Relaxed structures from a DFT study of F at the Σ5 (310)[001] symmetric tilt grain boundary in fcc Al

They can include metastable forms and reference structures, such as a clean host or a free molecule. Learned potentials proposed many of the starting structures, and made any amorphous part.

A periodic cell (Al175F), relaxed in r2SCAN with the first 24 atoms held:
176
Lattice="7.9893 6.3161 0 -7.9893 6.3161 0 0 0 28.652" pbc="T T T"
Al -0.998 0.87 0
Al -2.996 2.927 0
Al 0.999 2.927 0
Al -4.993 7.186 0
Al -0.999 7.186 0
Al 2.996 7.186 0
Al -2.996 9.243 0
Al 0.999 9.243 0
Al -2.996 5.407 1.286
Al 0.999 5.407 1.286
Al 4.993 5.407 1.286
Al 0.999 11.723 1.286
Al -0.998 3.461 1.794
Al 2.996 3.46 1.794
Al -0.999 9.777 1.794
Al 2.996 9.777 1.794
Al -0.998 3.461 26.858
Al 2.996 3.46 26.858
Al -0.999 9.777 26.858
Al 2.996 9.777 26.858
Al -2.996 5.407 27.366
Al 0.999 5.407 27.366
Al 4.993 5.407 27.366
Al 0.999 11.723 27.366
Al 1.003 1.57 2.372
Al -2.994 7.887 2.375
Al 1 7.889 2.375
Al 4.995 7.887 2.373
Al -4.991 6.023 3.034
Al -0.997 6.025 3.034
Al 2.996 6.024 3.033
Al 6.993 6.023 3.034
Al -2.994 4.092 3.715
Al 1.004 4.092 3.712
Al 5.001 4.091 3.717
Al 1.003 10.404 3.716
Al -0.993 2.207 4.29
Al -4.988 8.524 4.289
Al -0.993 8.522 4.295
Al 2.999 8.523 4.287
Al -6.984 6.633 4.937
Al -2.99 6.635 4.937
Al 1.002 6.635 4.936
Al 4.997 6.635 4.935
Al -4.987 4.739 5.564
Al -0.99 4.74 5.563
Al 3.002 4.737 5.56
Al -0.989 11.054 5.566
Al -2.988 2.836 6.2
Al 1.007 2.835 6.2
Al -2.986 9.15 6.203
Al 1.006 9.152 6.205
Al -0.985 0.934 6.823
Al -4.979 7.251 6.824
Al -0.988 7.252 6.828
Al 3.005 7.253 6.819
Al -2.985 5.358 7.468
Al 1.005 5.356 7.466
Al 5.005 5.355 7.457
Al 1.013 11.673 7.469
Al -0.986 3.461 8.092
Al 3.01 3.455 8.087
Al -0.982 9.774 8.091
Al 3.01 9.777 8.09
Al 1.015 1.557 8.725
Al -2.98 7.869 8.727
Al 1.004 7.875 8.722
Al 5.007 7.877 8.719
Al 3.002 5.979 9.328
Al 7.018 5.976 9.343
Al -4.974 5.974 9.356
Al -0.985 5.979 9.36
Al -2.978 4.097 10.011
Al 1.008 4.089 10.004
Al 5.017 4.083 9.987
Al 1.012 10.407 10.014
Al -0.967 2.214 10.568
Al -4.982 8.505 10.574
Al -0.984 8.522 10.584
Al 3.003 8.524 10.571
Al 5.033 6.59 11.197
Al -6.963 6.59 11.256
Al -2.977 6.599 11.274
Al 1.011 6.599 11.255
Al -4.978 4.731 11.945
Al -0.972 4.742 11.943
Al 2.997 4.706 11.857
Al -0.972 11.048 11.923
Al -2.969 2.844 12.48
Al 1.008 2.832 12.519
Al 1.025 9.139 12.524
Al -2.986 9.172 12.51
Al -0.945 0.899 13.017
Al -4.98 7.212 13.034
Al -0.99 7.217 13.035
Al 3.035 7.183 12.976
Al -1.003 3.367 14.321
Al 3.01 3.401 14.322
F 4.115 6.52 14.322
Al -1.005 9.71 14.323
Al 3.038 9.664 14.323
Al 1.001 11.711 14.346
Al -2.988 5.439 14.385
Al 0.965 5.458 14.387
Al -0.955 0.912 15.636
Al -4.991 7.229 15.62
Al -0.991 7.242 15.623
Al 3.05 7.199 15.675
Al 1.001 2.849 16.134
Al -2.994 9.188 16.138
Al 1.023 9.151 16.129
Al -2.97 2.859 16.172
Al -4.979 4.742 16.703
Al -0.975 4.753 16.703
Al -0.972 11.058 16.726
Al 2.992 4.718 16.788
Al -6.968 6.6 17.395
Al -2.981 6.608 17.372
Al 1.011 6.612 17.391
Al 5.031 6.602 17.456
Al -0.973 2.229 18.081
Al -4.989 8.518 18.075
Al -0.986 8.536 18.069
Al 3.004 8.535 18.078
Al -2.983 4.106 18.643
Al 1.004 4.102 18.648
Al 1.011 10.418 18.639
Al 5.014 4.095 18.662
Al -4.981 5.978 19.291
Al -0.988 5.986 19.286
Al 2.999 5.992 19.319
Al 7.015 5.987 19.308
Al 1.014 1.567 19.926
Al -2.981 7.874 19.921
Al 1.004 7.883 19.928
Al 5.007 7.886 19.932
Al -0.991 3.469 20.56
Al 3.004 3.465 20.563
Al -0.983 9.785 20.562
Al 3.009 9.783 20.563
Al -2.987 5.363 21.182
Al 1.004 5.364 21.184
Al 5.007 5.364 21.195
Al 1.014 11.678 21.185
Al -0.991 0.942 21.829
Al -4.987 7.256 21.825
Al -0.991 7.256 21.823
Al 3.003 7.262 21.831
Al -2.988 9.158 22.448
Al 1.008 9.159 22.449
Al -2.987 2.842 22.453
Al 1.004 2.841 22.451
Al -4.988 4.742 23.087
Al -0.994 4.743 23.087
Al 2.999 4.743 23.089
Al -0.991 11.061 23.087
Al -6.983 6.637 23.716
Al -2.989 6.635 23.714
Al 1.002 6.637 23.717
Al 4.998 6.639 23.717
Al -0.995 2.21 24.365
Al -4.99 8.525 24.362
Al -0.993 8.526 24.36
Al 3 8.526 24.365
Al -2.991 4.093 24.937
Al 1.003 4.093 24.939
Al 4.999 4.093 24.935
Al 1.002 10.408 24.938
Al -4.992 6.022 25.617
Al -0.997 6.025 25.619
Al 2.998 6.025 25.62
Al 6.995 6.024 25.619
Al 1 1.568 26.281
Al -2.994 7.888 26.278
Al 0.999 7.888 26.279
Al 4.998 7.888 26.282

A periodic cell (Al175F), relaxed in r2SCAN with the first 24 atoms held:
176
Lattice="7.9893 6.3161 0 -7.9893 6.3161 0 0 0 28.652" pbc="T T T"
Al -0.998 0.87 0
Al -2.996 2.927 0
Al 0.999 2.927 0
Al -4.993 7.186 0
Al -0.999 7.186 0
Al 2.996 7.186 0
Al -2.996 9.243 0
Al 0.999 9.243 0
Al -2.996 5.407 1.286
Al 0.999 5.407 1.286
Al 4.993 5.407 1.286
Al 0.999 11.723 1.286
Al -0.998 3.461 1.794
Al 2.996 3.46 1.794
Al -0.999 9.777 1.794
Al 2.996 9.777 1.794
Al -0.998 3.461 26.858
Al 2.996 3.46 26.858
Al -0.999 9.777 26.858
Al 2.996 9.777 26.858
Al -2.996 5.407 27.366
Al 0.999 5.407 27.366
Al 4.993 5.407 27.366
Al 0.999 11.723 27.366
Al 1.002 1.569 2.378
Al -2.994 7.887 2.381
Al 1.006 7.886 2.381
Al 4.998 7.886 2.381
Al -4.99 6.022 3.039
Al -0.993 6.02 3.038
Al 3 6.02 3.042
Al 6.995 6.017 3.044
Al -2.987 4.088 3.72
Al 1.009 4.09 3.725
Al 5 4.085 3.724
Al 1.005 10.406 3.722
Al -0.986 2.205 4.295
Al -4.985 8.519 4.304
Al -0.991 8.521 4.298
Al 3.006 8.523 4.302
Al -6.978 6.631 4.949
Al -2.984 6.631 4.947
Al 1.011 6.63 4.947
Al 5.005 6.63 4.95
Al -4.977 4.737 5.572
Al -0.983 4.732 5.575
Al 3.012 4.735 5.582
Al -0.984 11.046 5.587
Al -2.978 2.83 6.214
Al 1.019 2.831 6.214
Al -2.978 9.145 6.224
Al 1.013 9.148 6.215
Al -0.973 0.935 6.838
Al -4.969 7.248 6.848
Al -0.979 7.246 6.833
Al 3.017 7.246 6.846
Al -2.975 5.354 7.482
Al 1.019 5.35 7.481
Al 5.013 5.352 7.484
Al 1.025 11.669 7.486
Al -0.972 3.456 8.101
Al 3.022 3.451 8.107
Al -0.975 9.758 8.133
Al 3.024 9.777 8.103
Al 1.029 1.557 8.742
Al 1.02 7.872 8.738
Al 5.021 7.876 8.743
Al -2.961 7.862 8.763
Al -4.945 5.977 9.393
Al -0.973 5.975 9.365
Al 3.022 5.969 9.386
Al 7.02 5.981 9.363
Al -2.971 4.093 10.018
Al 1.04 4.085 10.017
Al 5.031 4.078 10.029
Al 1.028 10.407 10.012
Al -0.968 2.217 10.602
Al -4.96 8.51 10.603
Al 3.038 8.522 10.575
Al -0.962 8.468 10.677
Al -6.959 6.597 11.273
Al 1.02 6.605 11.254
Al 5.032 6.592 11.275
Al -2.899 6.588 11.363
Al -4.974 4.713 11.939
Al -0.969 4.739 11.915
Al -0.971 11.04 11.93
Al 3.048 4.713 11.955
Al -2.973 2.833 12.522
Al 1.033 2.841 12.536
Al -2.923 9.102 12.528
Al 1.016 9.148 12.501
Al -0.958 0.897 13.039
Al -4.961 7.182 13.039
Al 3.051 7.207 13.018
F -0.039 6.622 14.131
Al 3.096 3.309 14.313
Al -0.991 3.402 14.316
Al 1.23 5.293 14.26
Al 2.97 9.666 14.316
Al -0.974 9.785 14.324
Al -3.1 5.362 14.416
Al 5.018 5.457 14.375
Al 1.031 11.791 14.421
Al -1.078 7.278 15.473
Al -0.992 0.941 15.619
Al -4.994 7.234 15.63
Al 3.001 7.228 15.613
Al -3.001 2.858 16.126
Al 1.006 2.88 16.101
Al -2.971 9.171 16.137
Al 0.984 9.176 16.135
Al -4.994 4.745 16.7
Al 2.995 4.744 16.683
Al -1.015 4.776 16.711
Al -0.998 11.082 16.714
Al -6.991 6.617 17.368
Al -2.994 6.625 17.367
Al 0.961 6.623 17.353
Al 4.989 6.607 17.361
Al -0.998 2.232 18.047
Al -1.011 8.531 18.035
Al 2.995 8.547 18.05
Al -4.997 8.547 18.056
Al -3.003 4.113 18.624
Al 0.998 4.117 18.62
Al 4.986 4.117 18.632
Al 0.994 10.425 18.631
Al -4.995 5.993 19.27
Al -1.011 5.996 19.284
Al 2.985 6 19.258
Al 6.989 5.998 19.28
Al 1.003 1.575 19.904
Al -3.004 7.891 19.909
Al 0.992 7.889 19.895
Al 4.99 7.891 19.901
Al -1.003 3.474 20.543
Al 2.993 3.48 20.542
Al -1.001 9.787 20.539
Al 2.99 9.793 20.541
Al -3.002 5.372 21.166
Al 0.997 5.374 21.165
Al 4.987 5.374 21.165
Al 0.995 11.689 21.167
Al -1.005 0.947 21.812
Al -4.998 7.265 21.81
Al -1.004 7.267 21.81
Al 2.99 7.266 21.805
Al -3.002 2.845 22.434
Al 0.997 2.846 22.436
Al -3.001 9.166 22.434
Al 0.994 9.163 22.435
Al -4.999 4.748 23.074
Al -1.004 4.748 23.071
Al 2.991 4.749 23.072
Al -1.005 11.063 23.071
Al -6.994 6.64 23.702
Al -3.001 6.642 23.704
Al 0.996 6.642 23.702
Al 4.99 6.641 23.703
Al -1.002 2.212 24.353
Al -4.997 8.529 24.351
Al -1.001 8.529 24.352
Al 2.992 8.528 24.353
Al -2.998 4.095 24.93
Al 0.998 4.098 24.93
Al 4.99 4.095 24.929
Al 0.998 10.411 24.928
Al -4.996 6.022 25.61
Al -1 6.024 25.61
Al 2.996 6.024 25.612
Al 6.99 6.023 25.611
Al 0.997 1.572 26.271
Al -3.001 7.887 26.272
Al 0.999 7.888 26.273
Al 4.99 7.886 26.273

A periodic cell (Al176F), relaxed in r2SCAN with the first 24 atoms held:
177
Lattice="7.9893 6.3161 0 -7.9893 6.3161 0 0 0 28.652" pbc="T T T"
Al -0.998 0.87 0
Al -2.996 2.927 0
Al 0.999 2.927 0
Al -4.993 7.186 0
Al -0.999 7.186 0
Al 2.996 7.186 0
Al -2.996 9.243 0
Al 0.999 9.243 0
Al -2.996 5.407 1.286
Al 0.999 5.407 1.286
Al 4.993 5.407 1.286
Al 0.999 11.723 1.286
Al -0.998 3.461 1.794
Al 2.996 3.46 1.794
Al -0.999 9.777 1.794
Al 2.996 9.777 1.794
Al -0.998 3.461 26.858
Al 2.996 3.46 26.858
Al -0.999 9.777 26.858
Al 2.996 9.777 26.858
Al -2.996 5.407 27.366
Al 0.999 5.407 27.366
Al 4.993 5.407 27.366
Al 0.999 11.723 27.366
Al 1.003 1.569 2.37
Al -2.992 7.885 2.369
Al 1.005 7.884 2.37
Al 4.999 7.886 2.369
Al -4.988 6.019 3.031
Al -0.995 6.02 3.03
Al 3.001 6.021 3.029
Al 6.994 6.019 3.031
Al -2.986 4.084 3.712
Al 1.007 4.085 3.709
Al 5.004 4.085 3.708
Al 1.009 10.401 3.713
Al -0.99 2.2 4.284
Al -4.983 8.515 4.285
Al -0.986 8.518 4.283
Al 3.007 8.516 4.286
Al -6.978 6.625 4.929
Al -2.982 6.624 4.928
Al 1.013 6.625 4.928
Al 5.007 6.627 4.928
Al -4.977 4.727 5.56
Al -0.983 4.729 5.557
Al 3.014 4.731 5.553
Al -0.981 11.045 5.561
Al -2.98 2.824 6.194
Al 1.015 2.823 6.191
Al -2.978 9.142 6.187
Al 1.018 9.142 6.194
Al -0.978 0.925 6.815
Al -4.972 7.239 6.814
Al -0.973 7.243 6.811
Al 3.016 7.242 6.817
Al -2.973 5.346 7.456
Al 1.024 5.343 7.45
Al 5.013 5.349 7.451
Al 1.02 11.661 7.461
Al -0.974 3.44 8.079
Al 3.017 3.451 8.069
Al -0.971 9.762 8.081
Al 3.024 9.761 8.085
Al 1.024 1.544 8.714
Al -2.969 7.864 8.69
Al 1.027 7.859 8.717
Al 5.022 7.852 8.718
Al -4.965 5.959 9.345
Al -0.95 5.953 9.323
Al 3.013 5.962 9.344
Al 7.028 5.966 9.348
Al -2.95 4.063 9.985
Al 1.026 4.058 10
Al 5.007 4.082 9.964
Al 1.035 10.39 9.997
Al -4.949 8.515 10.542
Al -0.969 2.177 10.576
Al -0.969 8.494 10.551
Al 3.028 8.499 10.571
Al -2.906 6.576 11.16
Al 5.003 6.576 11.24
Al 1.021 6.536 11.254
Al -6.93 6.594 11.268
Al -4.919 4.729 11.907
Al -0.962 4.695 11.922
Al 3.01 4.7 11.926
Al -1.002 11.034 11.858
Al 1.017 9.004 12.439
Al -2.977 2.834 12.496
Al 1.032 2.786 12.514
Al -2.93 9.208 12.46
Al -4.717 7.266 12.947
Al -1.064 0.88 13.029
Al -1.02 7.17 13.033
Al 3.029 7.173 13.036
Al 0.969 11.393 13.681
Al 3.007 3.345 14.324
Al -0.986 3.379 14.321
Al -1.007 9.682 14.316
Al 3.042 9.661 14.321
Al 1.009 5.433 14.393
Al 4.998 5.419 14.415
Al -3.013 5.463 14.498
F -6.518 6.406 14.733
Al -4.995 7.232 15.622
Al 2.998 7.242 15.627
Al -0.979 7.258 15.623
Al -1.08 0.963 15.666
Al 1.012 9.231 16.129
Al -2.991 2.873 16.167
Al 0.988 2.892 16.173
Al -2.99 9.195 16.163
Al -1.002 4.77 16.718
Al 2.993 4.756 16.718
Al -1.011 11.1 16.732
Al -4.947 4.74 16.812
Al -2.986 6.639 17.402
Al 1 6.632 17.385
Al 4.963 6.622 17.424
Al -7.022 6.655 17.517
Al -1.017 2.253 18.105
Al -4.993 8.544 18.071
Al 2.988 8.544 18.083
Al -0.991 8.561 18.071
Al -2.988 4.127 18.673
Al 0.999 4.123 18.654
Al 4.992 4.116 18.661
Al 0.992 10.441 18.661
Al -4.982 6.012 19.332
Al -0.998 6.007 19.293
Al 2.986 5.995 19.305
Al 6.967 6.005 19.324
Al -2.988 7.906 19.931
Al 0.996 7.896 19.931
Al 4.982 7.903 19.945
Al 1 1.594 19.959
Al -0.996 3.488 20.582
Al 2.995 3.48 20.565
Al -1.001 9.798 20.567
Al 2.993 9.801 20.572
Al -2.992 5.38 21.197
Al 0.997 5.379 21.193
Al 4.986 5.375 21.195
Al 0.998 11.697 21.202
Al -1.004 0.957 21.838
Al -4.995 7.273 21.843
Al -1.003 7.27 21.83
Al 2.991 7.27 21.833
Al -2.996 2.855 22.458
Al 0.998 2.856 22.466
Al -2.999 9.169 22.458
Al 0.995 9.167 22.456
Al -4.997 4.756 23.096
Al -1.001 4.756 23.099
Al 2.991 4.752 23.094
Al -1.005 11.068 23.093
Al -6.991 6.648 23.725
Al -2.995 6.647 23.723
Al 0.997 6.644 23.723
Al 4.99 6.644 23.723
Al -1.002 2.215 24.37
Al -4.995 8.533 24.371
Al -1.001 8.53 24.365
Al 2.993 8.533 24.366
Al -2.997 4.099 24.942
Al 0.999 4.099 24.943
Al 4.993 4.097 24.941
Al 0.998 10.415 24.942
Al -4.994 6.03 25.625
Al -0.998 6.031 25.626
Al 2.995 6.028 25.622
Al 6.99 6.029 25.624
Al 0.998 1.573 26.284
Al -2.997 7.888 26.283
Al 0.998 7.889 26.282
Al 4.992 7.889 26.283

A periodic cell (Al176F), relaxed in r2SCAN with the first 24 atoms held:
177
Lattice="7.9893 6.3161 0 -7.9893 6.3161 0 0 0 28.652" pbc="T T T"
Al -0.998 0.87 0
Al -2.996 2.927 0
Al 0.999 2.927 0
Al -4.993 7.186 0
Al -0.999 7.186 0
Al 2.996 7.186 0
Al -2.996 9.243 0
Al 0.999 9.243 0
Al -2.996 5.407 1.286
Al 0.999 5.407 1.286
Al 4.993 5.407 1.286
Al 0.999 11.723 1.286
Al -0.998 3.461 1.794
Al 2.996 3.46 1.794
Al -0.999 9.777 1.794
Al 2.996 9.777 1.794
Al -0.998 3.461 26.858
Al 2.996 3.46 26.858
Al -0.999 9.777 26.858
Al 2.996 9.777 26.858
Al -2.996 5.407 27.366
Al 0.999 5.407 27.366
Al 4.993 5.407 27.366
Al 0.999 11.723 27.366
Al 1.001 1.571 2.372
Al -2.995 7.887 2.373
Al 0.999 7.888 2.373
Al 4.995 7.888 2.371
Al -4.993 6.023 3.033
Al -0.998 6.024 3.031
Al 2.997 6.024 3.031
Al 6.991 6.024 3.032
Al -2.995 4.091 3.711
Al 1.002 4.092 3.713
Al 4.999 4.091 3.714
Al 1.002 10.409 3.715
Al -0.996 2.208 4.286
Al -4.987 8.523 4.29
Al -0.994 8.525 4.29
Al 2.999 8.524 4.29
Al -6.986 6.634 4.934
Al -2.992 6.635 4.933
Al 1.001 6.635 4.934
Al 4.999 6.635 4.931
Al -4.985 4.739 5.564
Al -0.993 4.74 5.557
Al 3.002 4.74 5.56
Al -0.991 11.053 5.563
Al -2.991 2.84 6.194
Al 1.008 2.837 6.195
Al -2.988 9.151 6.202
Al 1.008 9.153 6.2
Al -0.988 0.94 6.815
Al -4.979 7.251 6.825
Al -0.985 7.255 6.823
Al 3.003 7.256 6.819
Al -2.987 5.365 7.46
Al 1.006 5.359 7.461
Al 5 5.357 7.459
Al 1.011 11.674 7.464
Al -0.984 3.466 8.076
Al 3.009 3.459 8.087
Al -0.983 9.774 8.09
Al 3.008 9.779 8.09
Al 1.016 1.563 8.714
Al -2.977 7.873 8.731
Al 1.012 7.877 8.727
Al 4.995 7.883 8.7
Al 3.001 5.975 9.339
Al 6.999 5.981 9.323
Al -4.974 5.978 9.364
Al -0.978 5.983 9.356
Al -2.981 4.107 9.978
Al 1.016 4.092 10.003
Al 5.01 4.082 9.996
Al 1.022 10.408 10.007
Al -0.983 2.214 10.54
Al -4.966 8.523 10.57
Al -0.97 8.521 10.589
Al 3 8.523 10.577
Al -6.98 6.609 11.218
Al 4.979 6.592 11.19
Al -2.961 6.59 11.273
Al 1.027 6.593 11.267
Al -0.97 4.738 11.937
Al 3.022 4.711 11.917
Al -0.991 11.05 11.874
Al -4.969 4.736 11.954
Al -2.964 2.839 12.407
Al 1.01 2.842 12.495
Al -2.962 9.159 12.52
Al 1.051 9.162 12.545
Al -1.091 0.917 12.96
Al -4.924 7.226 13.017
Al -0.952 7.227 13.035
Al 3.034 7.158 13.028
F 0.226 0.218 14.319
Al -1.006 3.346 14.32
Al 3.011 3.377 14.319
Al -2.942 5.426 14.348
Al 3.221 9.535 14.32
Al -0.959 9.723 14.322
Al 1.445 11.466 14.327
Al 1.004 5.419 14.398
Al 5.022 5.452 14.422
Al -4.929 7.239 15.632
Al -0.963 7.245 15.621
Al 3.024 7.188 15.635
Al -1.062 0.942 15.7
Al -2.969 9.176 16.133
Al 1.045 9.181 16.107
Al -2.965 2.852 16.242
Al 1.012 2.855 16.156
Al -4.971 4.746 16.695
Al -0.971 4.747 16.71
Al 3.019 4.725 16.725
Al -0.995 11.062 16.771
Al -6.979 6.621 17.435
Al -2.967 6.6 17.378
Al 1.021 6.604 17.381
Al 4.981 6.605 17.452
Al -0.984 2.23 18.113
Al -4.969 8.538 18.077
Al -0.976 8.536 18.06
Al 2.998 8.537 18.076
Al 1.021 10.421 18.645
Al -2.984 4.118 18.674
Al 1.014 4.104 18.65
Al 5.006 4.096 18.656
Al -4.977 5.99 19.286
Al -0.982 5.989 19.292
Al 2.999 5.983 19.304
Al 6.995 5.993 19.322
Al 1.015 1.572 19.937
Al -2.976 7.881 19.919
Al 1.014 7.882 19.922
Al 4.995 7.891 19.95
Al -0.984 3.475 20.577
Al 3.006 3.468 20.564
Al -0.987 9.785 20.561
Al 3.006 9.789 20.562
Al -2.985 5.372 21.192
Al 1.007 5.367 21.19
Al 5 5.365 21.19
Al 1.013 11.684 21.188
Al -0.991 0.947 21.835
Al -4.983 7.26 21.827
Al -0.993 7.26 21.828
Al 3.001 7.26 21.832
Al -2.99 9.158 22.449
Al -2.99 2.846 22.458
Al 1.007 2.843 22.458
Al 1.007 9.159 22.452
Al -4.989 4.746 23.089
Al -0.995 4.746 23.094
Al 3.001 4.745 23.091
Al -0.994 11.058 23.088
Al -6.985 6.638 23.718
Al -2.99 6.64 23.719
Al 1.004 6.637 23.719
Al 4.997 6.638 23.721
Al -0.995 2.21 24.366
Al -4.989 8.527 24.365
Al -0.995 8.525 24.363
Al 3 8.526 24.364
Al -2.995 4.093 24.942
Al 1.003 4.092 24.94
Al 4.998 4.092 24.938
Al 1.002 10.41 24.938
Al -4.991 6.026 25.62
Al -0.997 6.025 25.621
Al 2.997 6.023 25.621
Al 6.993 6.024 25.621
Al 1 1.571 26.282
Al -2.997 7.885 26.28
Al 1 7.887 26.281
Al 4.993 7.886 26.282

A periodic cell (Al176F), relaxed in r2SCAN with the first 24 atoms held:
177
Lattice="7.9893 6.3161 0 -7.9893 6.3161 0 0 0 28.652" pbc="T T T"
Al -0.998 0.87 0
Al -2.996 2.927 0
Al 0.999 2.927 0
Al -4.993 7.186 0
Al -0.999 7.186 0
Al 2.996 7.186 0
Al -2.996 9.243 0
Al 0.999 9.243 0
Al -2.996 5.407 1.286
Al 0.999 5.407 1.286
Al 4.993 5.407 1.286
Al 0.999 11.723 1.286
Al -0.998 3.461 1.794
Al 2.996 3.46 1.794
Al -0.999 9.777 1.794
Al 2.996 9.777 1.794
Al -0.998 3.461 26.858
Al 2.996 3.46 26.858
Al -0.999 9.777 26.858
Al 2.996 9.777 26.858
Al -2.996 5.407 27.366
Al 0.999 5.407 27.366
Al 4.993 5.407 27.366
Al 0.999 11.723 27.366
Al 1 1.57 2.37
Al -2.996 7.888 2.37
Al 0.999 7.886 2.37
Al 4.994 7.885 2.368
Al -4.992 6.024 3.029
Al -0.999 6.025 3.029
Al 2.998 6.026 3.029
Al 6.991 6.024 3.031
Al -2.993 4.093 3.71
Al 1.004 4.092 3.711
Al 4.999 4.091 3.712
Al 1.002 10.409 3.713
Al -0.996 2.207 4.283
Al -4.988 8.524 4.285
Al -0.995 8.523 4.285
Al 2.999 8.524 4.287
Al -6.986 6.634 4.929
Al -2.993 6.635 4.93
Al 1.005 6.635 4.927
Al 4.999 6.634 4.932
Al -4.985 4.74 5.56
Al -0.992 4.741 5.556
Al 3.005 4.742 5.558
Al -0.993 11.057 5.561
Al -2.99 2.838 6.193
Al 1.006 2.836 6.194
Al -2.988 9.157 6.193
Al 1.006 9.152 6.199
Al -0.989 0.936 6.814
Al -4.982 7.255 6.815
Al -0.984 7.256 6.809
Al 3.007 7.251 6.818
Al -2.985 5.358 7.456
Al 1.011 5.361 7.454
Al 5.003 5.362 7.462
Al 1.006 11.672 7.456
Al -0.983 3.464 8.076
Al 3.01 3.469 8.08
Al -0.984 9.779 8.081
Al 3.005 9.77 8.081
Al 1.015 1.56 8.71
Al -2.981 7.883 8.694
Al 1.017 7.874 8.731
Al 5.005 7.872 8.718
Al -4.995 5.968 9.326
Al -0.98 5.997 9.323
Al 7.022 5.976 9.338
Al 3.008 5.989 9.363
Al -2.995 4.076 9.982
Al 1.021 4.112 9.989
Al 5.014 4.101 9.992
Al 1.017 10.402 10.009
Al -0.983 2.196 10.547
Al -4.968 8.515 10.546
Al -0.985 8.538 10.572
Al 3.019 8.523 10.596
Al -3.026 6.592 11.166
Al 5.058 6.592 11.221
Al -6.958 6.573 11.255
Al 1.006 6.625 11.317
Al -1.024 4.745 11.805
Al -4.971 4.712 11.925
Al 3.021 4.734 11.912
Al -0.964 11.062 11.934
Al 1.052 2.758 12.394
Al -3.006 9.2 12.486
Al -2.901 2.88 12.555
Al 1.014 9.139 12.562
Al -0.967 0.919 13.033
Al -4.931 7.174 13.024
Al 3.196 7.233 13.009
Al -1.214 7.259 12.991
Al 2.98 3.307 14.323
Al -0.748 3.523 14.323
F 0.606 4.966 14.324
Al -2.976 5.361 14.315
Al 0.984 6.701 14.331
Al -1.016 9.731 14.324
Al 3.043 9.706 14.323
Al 5.004 5.388 14.361
Al 1.023 11.759 14.368
Al -0.975 0.934 15.618
Al -4.918 7.187 15.629
Al 3.19 7.248 15.648
Al -1.217 7.264 15.658
Al -2.907 2.892 16.1
Al 1.008 9.143 16.09
Al -3.007 9.208 16.168
Al 1.051 2.766 16.256
Al -4.975 4.718 16.72
Al 3.021 4.742 16.738
Al -0.966 11.07 16.714
Al -1.026 4.754 16.842
Al 1.001 6.631 17.337
Al -6.962 6.578 17.389
Al 5.053 6.598 17.433
Al -3.027 6.599 17.489
Al -0.987 2.203 18.101
Al -4.968 8.526 18.105
Al -0.984 8.545 18.073
Al 3.015 8.536 18.057
Al 1.012 10.408 18.643
Al -2.996 4.084 18.669
Al 1.019 4.121 18.66
Al 5.013 4.107 18.661
Al -4.997 5.974 19.321
Al -0.98 6.006 19.328
Al 3.004 5.997 19.288
Al 7.017 5.98 19.308
Al 1.013 1.566 19.938
Al 1.017 7.878 19.921
Al 5.004 7.88 19.934
Al -2.978 7.887 19.958
Al -0.986 3.47 20.574
Al 3.007 3.477 20.573
Al -0.987 9.781 20.571
Al 3.003 9.773 20.568
Al -2.984 5.364 21.193
Al 1.013 5.367 21.197
Al 5.003 5.367 21.19
Al 1.006 11.674 21.193
Al -0.994 0.94 21.834
Al -4.984 7.258 21.837
Al -0.987 7.261 21.842
Al 3.001 7.256 21.835
Al -2.991 2.841 22.457
Al 1.005 2.844 22.457
Al -2.989 9.16 22.461
Al 1.006 9.154 22.453
Al -4.988 4.742 23.091
Al -0.994 4.742 23.095
Al 3.001 4.745 23.095
Al -0.996 11.059 23.091
Al -6.986 6.637 23.724
Al -2.991 6.638 23.724
Al 1.004 6.639 23.724
Al 5 6.637 23.721
Al -0.996 2.211 24.367
Al -4.988 8.525 24.369
Al -0.995 8.525 24.368
Al 2.997 8.525 24.366
Al -2.993 4.091 24.941
Al 1.003 4.091 24.94
Al 4.998 4.092 24.942
Al 1.002 10.407 24.939
Al -4.991 6.026 25.624
Al -0.997 6.027 25.624
Al 2.999 6.027 25.625
Al 6.991 6.024 25.622
Al 1.001 1.57 26.283
Al -2.997 7.887 26.283
Al 1.003 7.886 26.284
Al 4.993 7.887 26.285
